Calculated properties

trigonal V2N (space group No. 162), C in an interstitial position (C_i), another low site, C takes a site of N and pushes that atom out, C next to 6 V, host N displaced off the lattice sites, 0.01 Å from the nearest ideal N site
functional: r²SCAN
shortest C-V interatomic distance: 2.00 Å